Calculated properties

crystal & system & functional & remark & activation energy from the adsorbed reactant [eV] \\
\hline
AlCl2(ads) → AlCl(ads) + Cl(ads) on the Mo(321) surface & - & rev-vdW-DF2 & this method missed its lab check & 0.12 \\
reaction RuO(dmpd)* → RuO* + dmpd* on Ru(10-11) & dmpd: 2,4-dimethylpentadienyl & r2SCAN+rVV10//rev-vdW-DF2 & the same calculation in rev-vdW-DF2 missed its lab check & 0.50 \\